At the PBEsol level, the band of the bend of OH bonded to Si (mixed with the Si-O stretch of OH bonded to Si; the 2nd highest in wavenumber of 3 such; one mode per cell) at the reacting site before the step Sn-O-H* + HfCl4 → Sn-O-HfCl3* + HCl (earlier: SnCl4 binds at O-H and loses Cl as HCl, then H2O replaces the grafted group's Cl with OH, releasing HCl (three times)) on α-cristobalite SiO₂(101) surface with 4.9 single silanol groups per nm² (1.6 nm² cell) (remark: not checked against measurements) shows an infrared intensity I_⊥ (per cell, field perpendicular to the surface plane) of 5.7 km/mol.